DFT results

We ran PET-OMAD-S (machine-learned potential) on MgO2 (space group Pa-3) and found that its bulk modulus is 131 GPa.
When Sr2Cu3Ge (space group R-3m) is calculated with r2SCAN meta-GGA, the bulk modulus is 59 GPa.
When ZrNbN2 (space group P-6) is calculated with PET-MAD-S 1.6 (machine-learned potential), the bulk modulus is 247 GPa.
We ran PET-OMAD-S (machine-learned potential) on Sb2AlP2As (space group P-3m1) and found that its bulk modulus is 83 GPa.
We ran SevenNet-l3i5 (machine-learned potential) on Ba3In4O9 (space group R32) and found that its bulk modulus is 104 GPa.
When Ti7GaN2 (space group Fm-3m) is calculated with DFT (PBEsol), the bulk modulus is 176 GPa.
We ran HSE06 hybrid DFT on PdCuPO (space group P4/nmm) and found that its bulk modulus is 46 GPa.
We ran DFT (PBEsol) on Y4HfZrP6 (space group Cmmm) (remark: doubtful: it relaxed to a cell whose proportions differ from the given one's by over 8%) and found that its bulk modulus is 110 GPa.
We ran HSE06 hybrid DFT on La2ZnAl3 (space group R-3m) and found that its bulk modulus is 66 GPa.
When InAlPSb (space group Pmc21) is calculated with DFT (PBEsol), the bulk modulus is 60 GPa.
When Ge4SSe2Te (space group Cmmm) is calculated with r2SCAN meta-GGA, the bulk modulus is 61 GPa.
We ran SevenNet-l3i5 (machine-learned potential) on SrAl2Ge2O8 (space group P-3) and found that its bulk modulus is 81 GPa.